Relaxed structures from a DFT study of Os on Ag's site at the intrinsic stacking fault on (111) in Ag (Fm-3m)

They can include metastable forms and reference structures, such as a clean host or a free molecule. Learned potentials proposed many of the starting structures, and made any amorphous part.

A guest at one site (Ag131Os), relaxed in r2SCAN:
132
Lattice="8.7081 -5.0276 0 0 10.0552 0 0 0 26.0866" pbc="T T T"
Ag 5.806 -3.353 2.367
Ag 1.451 -0.838 2.371
Ag 4.353 -0.837 2.369
Ag 7.258 -0.838 2.367
Ag 0 1.676 2.371
Ag 2.902 1.676 2.371
Ag 5.805 1.675 2.367
Ag 1.451 4.188 2.369
Ag 4.353 4.189 2.367
Ag 7.258 4.191 2.369
Ag 0 6.705 2.367
Ag 2.903 6.705 2.367
Ag 2.904 -1.675 4.744
Ag 5.809 -1.678 4.739
Ag 1.451 0.838 4.745
Ag 4.354 0.837 4.744
Ag 7.257 0.838 4.739
Ag 5.801 3.349 4.739
Ag 0.001 3.353 4.744
Ag 2.902 3.353 4.744
Ag 8.707 3.352 4.744
Ag 1.451 5.87 4.739
Ag 4.354 5.866 4.739
Ag 7.256 5.864 4.744
Ag 4.357 -2.514 7.11
Ag 7.267 -2.52 7.125
Ag -0.001 0 7.119
Ag 2.904 0 7.119
Ag 5.807 -0.002 7.11
Ag 1.451 2.515 7.119
Ag 4.344 2.508 7.125
Ag 7.254 2.514 7.11
Ag 0.001 5.03 7.11
Ag 2.902 5.03 7.11
Ag 5.804 5.025 7.11
Ag 1.451 7.553 7.125
Ag 1.451 -0.813 9.509
Ag 4.367 -0.845 9.473
Ag 7.265 -0.84 9.482
Ag 0.022 1.663 9.509
Ag 2.881 1.663 9.509
Ag 5.799 1.67 9.482
Ag 8.706 1.684 9.482
Ag 1.451 4.205 9.473
Ag 4.346 4.188 9.482
Ag 7.244 4.182 9.473
Ag 2.905 6.712 9.482
Ag 5.811 6.698 9.482
Ag 7.296 -4.19 11.847
Ag 5.8 -1.673 11.846
Ag 2.883 -1.642 11.847
Os 1.451 0.838 11.842
Ag 4.315 0.838 11.847
Ag 7.257 0.838 11.847
Ag 0.02 3.318 11.847
Ag 2.883 3.318 11.847
Ag 5.811 3.355 11.846
Ag 1.451 5.859 11.846
Ag 4.354 5.866 11.847
Ag 0.019 8.413 11.847
Ag 5.813 -3.356 14.216
Ag 1.451 -0.809 14.188
Ag 4.367 -0.846 14.225
Ag 7.264 -0.842 14.216
Ag 0.025 1.661 14.188
Ag 2.878 1.661 14.188
Ag 5.798 1.671 14.216
Ag 1.451 4.205 14.225
Ag 4.346 4.186 14.216
Ag 7.244 4.182 14.225
Ag 0 6.712 14.216
Ag 2.903 6.712 14.216
Ag 7.261 -4.183 16.586
Ag 5.802 -1.674 16.588
Ag 8.704 -1.682 16.586
Ag 1.451 0.838 16.587
Ag 4.35 0.844 16.586
Ag 7.257 0.838 16.585
Ag 2.906 3.345 16.586
Ag 5.809 3.354 16.588
Ag 1.451 5.861 16.588
Ag 4.354 5.866 16.585
Ag 0.008 8.379 16.586
Ag 2.895 8.379 16.586
Ag 4.356 -2.515 18.959
Ag 7.256 -2.513 18.964
Ag 0 0 18.958
Ag 2.903 0 18.958
Ag 5.807 -0.001 18.959
Ag 1.451 2.514 18.958
Ag 4.355 2.514 18.964
Ag 7.255 2.513 18.959
Ag 0 5.03 18.959
Ag 2.903 5.03 18.959
Ag 5.804 5.027 18.959
Ag 1.451 7.54 18.964
Ag 1.451 -0.838 21.333
Ag 4.353 -0.838 21.331
Ag 7.258 -0.837 21.335
Ag 0 1.676 21.333
Ag 2.903 1.676 21.333
Ag 5.805 1.674 21.335
Ag 8.707 1.677 21.335
Ag 1.451 4.189 21.331
Ag 4.352 4.19 21.335
Ag 7.257 4.19 21.331
Ag 2.904 6.705 21.335
Ag 5.806 6.702 21.335
Ag 7.258 -4.19 23.709
Ag 2.902 -1.674 23.709
Ag 5.806 -1.676 23.704
Ag 1.451 0.838 23.707
Ag 4.353 0.837 23.709
Ag 7.257 0.838 23.711
Ag 0.001 3.351 23.709
Ag 2.902 3.351 23.709
Ag 5.805 3.351 23.704
Ag 1.451 5.866 23.704
Ag 4.354 5.866 23.711
Ag 0 8.381 23.709
Ag 4.356 -2.513 26.08
Ag 7.257 -2.514 26.082
Ag 0.001 0 26.082
Ag 2.902 0 26.082
Ag 5.805 -0.002 26.08
Ag 1.451 2.513 26.082
Ag 4.353 2.513 26.082
Ag 7.255 2.515 26.08
Ag 0.002 5.029 26.08
Ag 2.901 5.029 26.08
Ag 5.806 5.025 26.08
Ag 1.451 7.542 26.082

A guest at one site (Ag131Os, net moment 0.4 μB), relaxed in r2SCAN:
132
Lattice="8.7081 -5.0276 0 0 10.0552 0 0 0 26.0866" pbc="T T T"
Ag 5.806 -3.353 2.367
Ag 1.451 -0.838 2.371
Ag 4.353 -0.837 2.369
Ag 7.258 -0.838 2.367
Ag 0 1.676 2.371
Ag 2.902 1.676 2.371
Ag 5.804 1.675 2.367
Ag 1.451 4.188 2.369
Ag 4.353 4.189 2.367
Ag 7.258 4.191 2.369
Ag 0 6.705 2.367
Ag 2.903 6.705 2.367
Ag 2.904 -1.675 4.744
Ag 5.809 -1.678 4.74
Ag 1.451 0.838 4.745
Ag 4.354 0.837 4.744
Ag 7.257 0.838 4.739
Ag 5.801 3.349 4.74
Ag 0.001 3.353 4.744
Ag 2.902 3.353 4.744
Ag 8.707 3.352 4.744
Ag 1.451 5.87 4.74
Ag 4.354 5.866 4.739
Ag 7.257 5.864 4.744
Ag 4.357 -2.514 7.11
Ag 7.267 -2.52 7.125
Ag -0.001 0 7.119
Ag 2.903 0 7.119
Ag 5.807 -0.002 7.11
Ag 1.451 2.515 7.119
Ag 4.344 2.508 7.125
Ag 7.254 2.514 7.11
Ag 0.001 5.03 7.11
Ag 2.902 5.03 7.11
Ag 5.804 5.025 7.11
Ag 1.451 7.553 7.125
Ag 1.451 -0.813 9.509
Ag 4.367 -0.845 9.473
Ag 7.265 -0.84 9.482
Ag 0.021 1.664 9.509
Ag 2.881 1.664 9.509
Ag 5.8 1.67 9.482
Ag 8.706 1.684 9.482
Ag 1.451 4.205 9.473
Ag 4.346 4.188 9.482
Ag 7.244 4.182 9.473
Ag 2.905 6.712 9.482
Ag 5.811 6.697 9.482
Ag 7.296 -4.19 11.846
Ag 5.8 -1.673 11.846
Ag 2.884 -1.642 11.846
Os 1.451 0.838 11.842
Ag 4.315 0.837 11.846
Ag 7.257 0.838 11.847
Ag 0.02 3.318 11.846
Ag 2.883 3.318 11.846
Ag 5.811 3.355 11.846
Ag 1.451 5.859 11.846
Ag 4.354 5.866 11.847
Ag 0.019 8.413 11.846
Ag 5.813 -3.356 14.215
Ag 1.451 -0.809 14.188
Ag 4.367 -0.846 14.225
Ag 7.264 -0.842 14.215
Ag 0.025 1.662 14.188
Ag 2.878 1.662 14.188
Ag 5.798 1.671 14.215
Ag 1.451 4.205 14.225
Ag 4.346 4.186 14.215
Ag 7.243 4.182 14.225
Ag 0 6.712 14.215
Ag 2.903 6.712 14.215
Ag 7.261 -4.183 16.586
Ag 5.802 -1.674 16.588
Ag 8.704 -1.682 16.586
Ag 1.451 0.838 16.587
Ag 4.35 0.844 16.586
Ag 7.257 0.838 16.585
Ag 2.906 3.345 16.586
Ag 5.809 3.354 16.588
Ag 1.451 5.861 16.588
Ag 4.354 5.866 16.585
Ag 0.008 8.379 16.586
Ag 2.895 8.379 16.586
Ag 4.356 -2.515 18.959
Ag 7.256 -2.513 18.963
Ag 0 0 18.958
Ag 2.903 0 18.958
Ag 5.807 -0.001 18.959
Ag 1.451 2.514 18.958
Ag 4.355 2.514 18.963
Ag 7.255 2.513 18.959
Ag 0 5.029 18.959
Ag 2.903 5.029 18.959
Ag 5.804 5.027 18.959
Ag 1.451 7.54 18.963
Ag 1.451 -0.838 21.333
Ag 4.353 -0.837 21.331
Ag 7.258 -0.837 21.335
Ag 0 1.676 21.333
Ag 2.903 1.676 21.333
Ag 5.805 1.674 21.335
Ag 8.707 1.677 21.335
Ag 1.451 4.189 21.331
Ag 4.352 4.19 21.335
Ag 7.258 4.19 21.331
Ag 2.904 6.705 21.335
Ag 5.806 6.702 21.335
Ag 7.258 -4.19 23.709
Ag 2.902 -1.674 23.709
Ag 5.806 -1.676 23.704
Ag 1.451 0.838 23.707
Ag 4.353 0.837 23.709
Ag 7.257 0.838 23.711
Ag 0.001 3.351 23.709
Ag 2.902 3.351 23.709
Ag 5.805 3.351 23.704
Ag 1.451 5.866 23.704
Ag 4.354 5.866 23.711
Ag 0 8.381 23.709
Ag 4.356 -2.513 26.081
Ag 7.257 -2.514 26.082
Ag 0.001 0 26.082
Ag 2.902 0 26.082
Ag 5.805 -0.002 26.081
Ag 1.451 2.513 26.082
Ag 4.353 2.513 26.082
Ag 7.255 2.515 26.081
Ag 0.002 5.029 26.081
Ag 2.901 5.029 26.081
Ag 5.806 5.025 26.081
Ag 1.451 7.542 26.082

A guest at one site (Ag131Os, net moment 0.9 μB), relaxed in r2SCAN:
132
Lattice="8.7081 -5.0276 0 0 10.0552 0 0 0 26.0866" pbc="T T T"
Ag 0.001 0.001 -0.001
Ag 2.903 0.001 0.001
Ag 5.804 0.001 -0.001
Ag 1.452 2.514 0.001
Ag 4.354 2.514 0.001
Ag 2.903 5.027 -0.001
Ag 5.805 -3.352 2.367
Ag 1.451 -0.838 2.373
Ag 4.354 -0.838 2.373
Ag 7.26 -0.84 2.369
Ag 0 1.675 2.373
Ag 2.903 1.676 2.376
Ag 5.805 1.675 2.373
Ag 1.452 4.19 2.373
Ag 4.354 4.19 2.373
Ag 7.253 4.188 2.369
Ag 0 6.703 2.367
Ag 2.903 6.707 2.369
Ag 5.808 -1.677 4.738
Ag 1.45 0.837 4.749
Ag 4.355 0.837 4.749
Ag 7.259 0.836 4.738
Ag 2.903 3.353 4.749
Ag 8.705 3.351 4.738
Ag 1.452 5.869 4.738
Ag 4.353 5.869 4.738
Ag 7.255 5.863 4.738
Ag 2.903 -1.665 4.754
Ag 0.009 3.346 4.754
Ag 5.796 3.346 4.754
Ag 4.357 -2.506 7.111
Ag 7.262 -2.521 7.111
Ag 2.903 0.022 7.137
Ag 5.819 -0.008 7.101
Ag 1.47 2.503 7.137
Ag 4.335 2.503 7.137
Ag 7.251 2.507 7.111
Ag 0.009 5.026 7.111
Ag 2.903 5.044 7.101
Ag 5.797 5.026 7.111
Ag 8.694 5.02 7.101
Ag 1.448 7.55 7.111
Ag 5.805 -3.352 9.473
Ag 1.469 -0.807 9.473
Ag 4.337 -0.807 9.473
Ag 7.257 -0.838 9.472
Ag 0.035 1.676 9.473
Os 2.903 1.676 9.469
Ag 5.77 1.676 9.473
Ag 1.469 4.159 9.473
Ag 4.336 4.159 9.473
Ag 7.257 4.19 9.472
Ag 0 6.703 9.473
Ag 2.903 6.703 9.472
Ag 7.264 -4.184 11.838
Ag 5.797 -1.673 11.838
Ag 8.694 -1.668 11.846
Ag 7.25 0.843 11.838
Ag 1.474 0.851 11.812
Ag 4.332 0.851 11.812
Ag 2.903 3.326 11.812
Ag 5.819 3.36 11.846
Ag 1.45 5.857 11.838
Ag 4.355 5.857 11.838
Ag 0.008 8.383 11.838
Ag 2.903 8.363 11.846
Ag 5.805 -3.352 14.214
Ag 1.449 -0.833 14.213
Ag 4.356 -0.833 14.213
Ag 7.258 -0.839 14.215
Ag 0.004 1.671 14.213
Ag 2.903 1.676 14.215
Ag 5.802 1.671 14.213
Ag 1.457 4.189 14.213
Ag 4.348 4.189 14.213
Ag 7.255 4.189 14.215
Ag 0 6.703 14.214
Ag 2.903 6.705 14.215
Ag 2.903 -1.677 16.589
Ag 5.807 -1.677 16.592
Ag 1.452 0.838 16.59
Ag 4.354 0.838 16.59
Ag 7.258 0.837 16.592
Ag -0.001 3.352 16.589
Ag 2.903 3.351 16.59
Ag 5.806 3.352 16.589
Ag 8.706 3.351 16.592
Ag 1.452 5.868 16.592
Ag 4.354 5.868 16.592
Ag 7.255 5.864 16.592
Ag 4.355 -2.512 18.966
Ag 7.258 -2.515 18.966
Ag 0.001 0 18.963
Ag 2.903 -0.001 18.962
Ag 5.805 0 18.963
Ag 1.451 2.514 18.962
Ag 4.355 2.514 18.962
Ag 7.256 2.512 18.966
Ag 0.002 5.027 18.966
Ag 2.903 5.027 18.963
Ag 5.804 5.027 18.966
Ag 1.451 7.543 18.966
Ag 5.805 -3.352 21.341
Ag 1.452 -0.837 21.339
Ag 4.353 -0.837 21.339
Ag 7.257 -0.838 21.335
Ag 0.001 1.676 21.339
Ag 2.903 1.676 21.336
Ag 5.804 1.676 21.339
Ag 1.452 4.188 21.339
Ag 4.353 4.188 21.339
Ag 7.257 4.19 21.335
Ag 0 6.703 21.341
Ag 2.903 6.703 21.335
Ag 2.903 -1.675 23.711
Ag 5.807 -1.674 23.71
Ag 1.453 0.839 23.712
Ag 4.353 0.839 23.712
Ag 7.256 0.836 23.71
Ag 0 3.352 23.711
Ag 2.903 3.35 23.712
Ag 5.805 3.352 23.711
Ag 8.707 3.353 23.71
Ag 1.453 5.866 23.71
Ag 4.352 5.866 23.71
Ag 7.258 5.864 23.71
Ag 4.355 -2.512 26.083
Ag 7.258 -2.515 26.083
Ag 7.256 2.513 26.083
Ag 0.002 5.027 26.083
Ag 5.804 5.027 26.083
Ag 1.451 7.543 26.083

A guest at one site (Ag131Os, net moment 0.8 μB), relaxed in r2SCAN:
132
Lattice="8.7081 -5.0276 0 0 10.0552 0 0 0 26.0866" pbc="T T T"
Ag 4.357 -2.516 -0.002
Ag 7.257 -2.514 0.004
Ag 0 0 0.006
Ag 2.903 -0.001 0.004
Ag 1.451 2.514 0.004
Ag 4.351 2.512 -0.002
Ag 7.256 2.514 0.004
Ag 0 5.031 -0.002
Ag 5.805 5.027 0.004
Ag 1.452 7.542 0.004
Ag 5.814 -3.357 2.384
Ag 1.452 -0.838 2.379
Ag 4.356 -0.84 2.368
Ag 7.257 -0.835 2.368
Ag 0 1.677 2.379
Ag 2.894 1.671 2.384
Ag 5.803 1.675 2.368
Ag 1.451 4.193 2.368
Ag 4.352 4.188 2.368
Ag 7.256 4.189 2.379
Ag 0 6.714 2.384
Ag 2.906 6.703 2.368
Ag 2.916 -1.684 4.732
Ag 5.814 -1.677 4.741
Ag 4.348 0.831 4.741
Ag 7.254 0.846 4.741
Ag 5.792 3.344 4.732
Ag 0 3.367 4.732
Ag 2.894 3.35 4.741
Ag 1.454 5.874 4.741
Ag 4.36 5.859 4.741
Ag 7.276 -4.201 4.769
Ag 1.432 0.827 4.769
Ag 0 8.402 4.769
Ag 4.354 -2.514 7.103
Ag 7.274 -2.544 7.103
Os 0 0 7.103
Ag 2.867 0 7.103
Ag 5.805 0 7.103
Ag 1.434 2.483 7.103
Ag 4.354 2.514 7.103
Ag 7.274 2.544 7.103
Ag 0 5.028 7.103
Ag 2.903 5.028 7.103
Ag 5.841 5.028 7.103
Ag 1.434 7.572 7.103
Ag 1.431 -0.826 9.437
Ag 0 1.653 9.437
Ag 7.277 4.201 9.437
Ag 5.792 -3.344 9.473
Ag 4.348 -0.831 9.464
Ag 7.254 -0.846 9.464
Ag 2.916 1.683 9.473
Ag 5.814 1.677 9.464
Ag 1.454 4.182 9.464
Ag 4.36 4.196 9.464
Ag 0 6.688 9.473
Ag 2.894 6.705 9.464
Ag 7.256 -4.189 11.831
Ag 2.894 -1.671 11.825
Ag 5.803 -1.676 11.841
Ag 1.452 0.838 11.831
Ag 4.356 0.84 11.841
Ag 7.258 0.835 11.841
Ag 0 3.341 11.825
Ag 2.905 3.352 11.841
Ag 5.814 3.357 11.825
Ag 1.45 5.863 11.841
Ag 4.353 5.868 11.841
Ag 0 8.378 11.831
Ag 5.804 -3.351 14.22
Ag 1.45 -0.837 14.213
Ag 4.355 -0.84 14.217
Ag 7.258 -0.836 14.217
Ag 0 1.675 14.213
Ag 2.904 1.676 14.22
Ag 5.803 1.677 14.217
Ag 1.45 4.191 14.217
Ag 4.354 4.187 14.217
Ag 7.258 4.19 14.213
Ag 0 6.702 14.22
Ag 2.905 6.704 14.217
Ag 7.257 -4.19 16.592
Ag 2.901 -1.675 16.591
Ag 5.807 -1.676 16.596
Ag 1.451 0.838 16.592
Ag 4.353 0.836 16.596
Ag 7.256 0.839 16.596
Ag 0 3.35 16.591
Ag 2.901 3.352 16.596
Ag 5.807 3.352 16.591
Ag 1.453 5.867 16.596
Ag 4.355 5.864 16.596
Ag 0 8.379 16.592
Ag 4.354 -2.514 18.964
Ag 7.258 -2.515 18.968
Ag 0 0 18.965
Ag 2.901 0 18.968
Ag 5.805 0 18.971
Ag 1.45 2.513 18.968
Ag 4.355 2.514 18.964
Ag 7.257 2.515 18.968
Ag 0 5.027 18.964
Ag 2.903 5.028 18.971
Ag 5.807 5.027 18.968
Ag 1.451 7.543 18.968
Ag 5.806 -3.352 21.341
Ag 1.45 -0.837 21.342
Ag 4.353 -0.84 21.34
Ag 7.259 -0.838 21.34
Ag 0 1.675 21.342
Ag 2.902 1.676 21.341
Ag 5.804 1.678 21.34
Ag 1.449 4.19 21.34
Ag 4.355 4.188 21.34
Ag 7.258 4.19 21.342
Ag 0 6.704 21.341
Ag 2.904 6.705 21.34
Ag 7.257 -4.19 23.717
Ag 2.902 -1.675 23.716
Ag 5.807 -1.676 23.713
Ag 1.451 0.838 23.717
Ag 4.353 0.837 23.713
Ag 7.256 0.839 23.713
Ag 0 3.351 23.716
Ag 2.901 3.351 23.713
Ag 5.806 3.352 23.716
Ag 1.452 5.867 23.713
Ag 4.355 5.864 23.713
Ag 0 8.38 23.717
Ag 5.805 0 26.084
Ag 2.903 5.028 26.084

A guest at one site (Ag131Os, net moment 0.8 μB), relaxed in r2SCAN:
132
Lattice="8.7081 -5.0276 0 0 10.0552 0 0 0 26.0866" pbc="T T T"
Ag 4.357 -2.506 0.001
Ag 7.262 -2.52 0.001
Ag 2.903 0.023 0.029
Ag 1.471 2.502 0.029
Ag 4.334 2.502 0.029
Ag 7.251 2.507 0.001
Ag 0.009 5.026 0.001
Ag 5.797 5.026 0.001
Ag 1.448 7.55 0.001
Ag 5.805 -3.352 2.363
Ag 1.469 -0.808 2.363
Ag 4.337 -0.808 2.363
Ag 7.257 -0.838 2.363
Ag 0.035 1.676 2.363
Os 2.903 1.676 2.363
Ag 5.77 1.676 2.363
Ag 1.469 4.159 2.363
Ag 4.336 4.159 2.363
Ag 7.257 4.19 2.363
Ag 0 6.703 2.363
Ag 2.903 6.704 2.363
Ag 7.262 -4.183 4.724
Ag 5.797 -1.674 4.724
Ag 8.695 -1.668 4.733
Ag 1.471 0.849 4.696
Ag 4.334 0.849 4.696
Ag 7.251 0.845 4.724
Ag 2.903 3.329 4.696
Ag 5.819 3.359 4.733
Ag 1.448 5.857 4.724
Ag 4.357 5.857 4.724
Ag 0.009 8.381 4.724
Ag 2.903 8.364 4.733
Ag 7.255 -2.512 7.098
Ag 0.009 0.005 7.081
Ag 2.903 -0.001 7.086
Ag 5.796 0.005 7.081
Ag 8.705 0.001 7.098
Ag 1.45 2.514 7.086
Ag 4.355 2.514 7.086
Ag 7.259 2.516 7.098
Ag 2.903 5.017 7.081
Ag 5.808 5.028 7.098
Ag 1.452 7.539 7.098
Ag 4.353 7.539 7.098
Ag 5.805 -3.352 9.468
Ag 1.452 -0.838 9.462
Ag 4.354 -0.838 9.462
Ag 7.254 -0.836 9.466
Ag 0 1.676 9.462
Ag 2.903 1.676 9.46
Ag 5.805 1.676 9.462
Ag 1.451 4.189 9.462
Ag 4.354 4.189 9.462
Ag 7.26 4.191 9.466
Ag 0 6.703 9.468
Ag 2.903 6.7 9.466
Ag 7.257 -4.189 11.843
Ag 2.903 -1.675 11.84
Ag 5.804 -1.676 11.843
Ag 1.452 0.838 11.839
Ag 4.353 0.838 11.839
Ag 7.256 0.839 11.843
Ag 0.001 3.351 11.84
Ag 2.903 3.351 11.839
Ag 5.804 3.351 11.84
Ag 1.451 5.864 11.843
Ag 4.355 5.864 11.843
Ag 0.001 8.379 11.843
Ag 5.805 -3.352 14.227
Ag 1.452 -0.837 14.224
Ag 4.353 -0.837 14.224
Ag 7.257 -0.838 14.22
Ag 0.001 1.676 14.224
Ag 2.903 1.676 14.222
Ag 5.804 1.676 14.224
Ag 1.452 4.188 14.224
Ag 4.353 4.188 14.224
Ag 7.257 4.19 14.22
Ag 0 6.703 14.227
Ag 2.903 6.703 14.22
Ag 2.903 -1.675 16.601
Ag 5.807 -1.674 16.6
Ag 1.452 0.839 16.602
Ag 4.353 0.839 16.602
Ag 7.256 0.836 16.6
Ag 0 3.351 16.601
Ag 2.903 3.35 16.602
Ag 5.805 3.351 16.601
Ag 8.707 3.353 16.6
Ag 1.453 5.866 16.6
Ag 4.352 5.866 16.6
Ag 7.258 5.864 16.6
Ag 4.355 -2.512 18.972
Ag 7.258 -2.515 18.972
Ag 0.001 0.001 18.976
Ag 2.903 0.001 18.977
Ag 5.804 0.001 18.976
Ag 1.452 2.514 18.977
Ag 4.354 2.514 18.977
Ag 7.256 2.513 18.972
Ag 0.002 5.027 18.972
Ag 2.903 5.026 18.976
Ag 5.804 5.027 18.972
Ag 1.451 7.543 18.972
Ag 5.805 -3.352 21.344
Ag 7.26 -0.84 21.345
Ag 7.254 4.188 21.345
Ag 0 6.703 21.344
Ag 2.903 6.707 21.345
Ag 1.451 -0.838 21.35
Ag 4.355 -0.838 21.35
Ag 0 1.675 21.35
Ag 2.903 1.676 21.353
Ag 5.805 1.675 21.35
Ag 1.452 4.19 21.35
Ag 4.354 4.19 21.35
Ag 2.903 -1.665 23.731
Ag 5.808 -1.677 23.714
Ag 1.45 0.837 23.726
Ag 4.355 0.837 23.726
Ag 7.259 0.836 23.714
Ag 0.009 3.346 23.731
Ag 5.796 3.346 23.731
Ag 2.903 3.353 23.726
Ag 8.705 3.351 23.714
Ag 1.452 5.868 23.714
Ag 4.353 5.868 23.714
Ag 7.255 5.863 23.714
Ag 5.819 -0.008 26.079
Ag 2.903 5.043 26.079
Ag 8.695 5.02 26.079

A guest at one site (Ag131Os, net moment 0.8 μB), relaxed in r2SCAN:
132
Lattice="8.7081 -5.0276 0 0 10.0552 0 0 0 26.0866" pbc="T T T"
Ag 1.432 -0.827 2.327
Ag 0 1.653 2.327
Ag 7.276 4.201 2.327
Ag 5.792 -3.344 2.363
Ag 4.349 -0.831 2.354
Ag 7.254 -0.846 2.354
Ag 2.916 1.684 2.363
Ag 5.814 1.677 2.354
Ag 1.454 4.182 2.354
Ag 4.36 4.196 2.354
Ag 0 6.688 2.363
Ag 2.894 6.705 2.354
Ag 7.256 -4.189 4.716
Ag 2.894 -1.671 4.711
Ag 5.803 -1.675 4.727
Ag 1.452 0.839 4.716
Ag 4.356 0.84 4.727
Ag 7.258 0.835 4.727
Ag 0 3.341 4.711
Ag 2.905 3.352 4.727
Ag 5.815 3.357 4.711
Ag 1.451 5.863 4.727
Ag 4.352 5.868 4.727
Ag 0 8.378 4.716
Ag 4.351 -2.512 7.097
Ag 7.256 -2.514 7.092
Ag 0 0 7.089
Ag 2.903 0.001 7.092
Ag 5.805 0 7.098
Ag 1.452 2.513 7.092
Ag 4.357 2.516 7.097
Ag 7.257 2.514 7.092
Ag 0 5.024 7.097
Ag 2.903 5.028 7.098
Ag 5.805 5.028 7.092
Ag 1.451 7.541 7.092
Ag 5.807 -3.352 9.467
Ag 1.451 -0.838 9.465
Ag 4.353 -0.837 9.469
Ag 7.256 -0.839 9.469
Ag 0 1.675 9.465
Ag 2.902 1.675 9.467
Ag 5.807 1.676 9.469
Ag 1.452 4.188 9.469
Ag 4.355 4.191 9.469
Ag 7.257 4.19 9.465
Ag 0 6.705 9.467
Ag 2.901 6.704 9.469
Ag 7.258 -4.19 11.845
Ag 2.902 -1.676 11.844
Ag 5.804 -1.677 11.846
Ag 1.45 0.837 11.845
Ag 4.353 0.84 11.846
Ag 7.259 0.838 11.846
Ag 0 3.351 11.844
Ag 2.904 3.35 11.846
Ag 5.806 3.352 11.844
Ag 1.45 5.865 11.846
Ag 4.355 5.867 11.846
Ag 0 8.38 11.845
Ag 5.806 -3.352 14.228
Ag 1.45 -0.837 14.227
Ag 4.353 -0.84 14.226
Ag 7.259 -0.838 14.226
Ag 0 1.675 14.227
Ag 2.902 1.676 14.228
Ag 5.804 1.677 14.226
Ag 1.45 4.19 14.226
Ag 4.355 4.188 14.226
Ag 7.258 4.19 14.227
Ag 0 6.704 14.228
Ag 2.904 6.705 14.226
Ag 7.257 -4.19 16.607
Ag 2.902 -1.675 16.605
Ag 5.807 -1.676 16.603
Ag 1.451 0.838 16.607
Ag 4.353 0.837 16.603
Ag 7.256 0.839 16.603
Ag 0 3.35 16.605
Ag 2.901 3.352 16.603
Ag 5.807 3.352 16.605
Ag 1.452 5.867 16.603
Ag 4.355 5.864 16.603
Ag 0 8.38 16.607
Ag 4.357 -2.516 18.975
Ag 7.257 -2.514 18.98
Ag 0 0 18.983
Ag 2.903 -0.001 18.98
Ag 5.805 0 18.974
Ag 1.451 2.514 18.98
Ag 4.351 2.512 18.975
Ag 7.256 2.514 18.98
Ag 0 5.031 18.975
Ag 2.903 5.028 18.974
Ag 5.805 5.027 18.98
Ag 1.452 7.542 18.98
Ag 4.356 -0.84 21.345
Ag 7.258 -0.835 21.345
Ag 5.803 1.675 21.345
Ag 1.451 4.192 21.345
Ag 4.352 4.188 21.345
Ag 2.905 6.703 21.345
Ag 5.815 -3.357 21.361
Ag 1.452 -0.839 21.356
Ag 0 1.677 21.356
Ag 2.894 1.671 21.361
Ag 7.256 4.189 21.356
Ag 0 6.714 21.361
Ag 7.276 -4.201 23.745
Ag 2.916 -1.684 23.708
Ag 5.814 -1.677 23.718
Ag 1.432 0.827 23.745
Ag 4.349 0.831 23.718
Ag 7.254 0.846 23.718
Ag 5.792 3.344 23.708
Ag 0 3.367 23.708
Ag 2.894 3.35 23.718
Ag 1.454 5.874 23.718
Ag 4.36 5.859 23.718
Ag 0 8.402 23.745
Ag 4.354 -2.514 26.079
Ag 7.274 -2.544 26.079
Os 0 0 26.079
Ag 2.868 0 26.079
Ag 5.805 0 26.079
Ag 1.434 2.483 26.079
Ag 4.354 2.514 26.079
Ag 7.274 2.544 26.079
Ag 0 5.028 26.079
Ag 2.903 5.028 26.079
Ag 5.841 5.028 26.079
Ag 1.434 7.572 26.079
